Computed values

Task: estimate the rev-vdW-DF2 result for N2O* decomposition to N2* and O* on the (111) face of rhodium carrying 1.9 acetylacetonate groups per square nanometer (1.57 nm² cell, acac: acetylacetonate).
Answer: breaking N-O bond distance at the TS 1.57 angstrom, transition-state imaginary-mode wavenumber with immobile slab atoms, sign dropped 477 1/cm, q_Bader(ads) at the TS -0.82 e and ΔZPE‡ (forward) -0.04 eV